Calculated properties

| Formula | Case | Theory | Remark | Result |
|---|---|---|---|---|
| regular Si-Si bond with added OH near the interface of SiO2 on Si0.75Ge0.25(001) strained to Si | 1.6 Å into the Si0.75Ge0.25 from interface 1 | HISS | one site in one model; a lower structure may be missing; its depth differs with its charge; not checked against measurements | E$_{bind}$ (>0 = bound) relative to free OH•, charge 0 before and after 2.21 eV; OH removal energy to a free OH radical with E$_F$ at the Si$_{0.75}$Ge$_{0.25}$ conduction-band minimum 2.58 eV |
| Si dangling bond (backed by three C) with added OH near the interface of Al2O3 on 4H-SiC(0001) | 0.9 Å into the 4H-SiC from interface 1, the Si face, (0001), of 4H-SiC against Al2O3 | HISS | one site in one model; the site was built around H, so may be tight; a lower structure may be missing; the passivant also bonds to other atoms; its depth differs with its charge; not checked against measurements | E$_{bind}$ (>0 = bound) relative to free OH•, charge 0 before and after 5.09 eV; binding energy (positive if bound) relative to a free OH radical (Fermi level at the VBM of 4H-SiC) 3.12 eV; binding energy (positive if bound) relative to a free OH radical (Fermi level at mid-gap of 4H-SiC) 4.96 eV; binding energy (positive if bound) relative to a free OH radical (Fermi level at the CBM of 4H-SiC) 4.42 eV |
| Ga dangling bond (backed by three As) with added OH near the interface of HfO2 on GaAs(110) | 0.9 Å into the GaAs from interface 2, the lower (110) face of GaAs against HfO2 | HISS | one site in one model; the site was built around H, so may be tight; a lower structure may be missing; the passivant also bonds to other atoms; not checked against measurements | E$_{bind}$ (>0 = bound) relative to free OH•, charge 0 before and after 4.55 eV; binding energy (positive if bound) relative to a free OH radical, Fermi level at the VBM of GaAs 3.23 eV; E$_b$ relative to an isolated OH radical (positive if bound), E$_F$ at midgap of GaAs 4.04 eV; OH removal energy to a free OH radical with E$_F$ at the GaAs conduction-band minimum 4.33 eV |
| a Si dangling bond (backed by two Si and one O) with added OH near the interface of HfSiO4 on Si(001) | 0.7 Å into the Si from interface 1, the upper (001) face of Si against HfSiO4 | r²SCAN | one site in one model; the site was built around H, so may be tight; a lower structure may be missing; not checked against measurements | E$_{bind}$ (>0 = bound) relative to free OH•, charge 0 before and after 5.02 eV; energy released on binding a free OH radical, E$_F$ at the VBM of Si 4.98 eV; energy released on binding a free OH radical, Fermi level at the middle of the Si band gap 5.02 eV; binding energy (positive if bound) relative to a free OH radical, Fermi level at the CBM of Si 5.02 eV |
| As dangling bond backed by one each of As, Ga and In, with an OH group added, near the interface of Al$_2$O$_3$ on As-terminated In$_{0.5}$Ga$_{0.5}$As(001) | 1.3 Å into the In0.5Ga0.5As from interface 2, the lower As-terminated (001) face of In0.5Ga0.5As against Al2O3 | HISS | one site in one model; the defect moves or rebonds away from this site; the site was built around H, so may be tight; a lower structure may be missing; the passivant also bonds to other atoms; not checked against measurements | binding energy (positive if bound) relative to a free OH radical, Fermi level at the VBM of In$_{0.5}$Ga$_{0.5}$As 3.19 eV |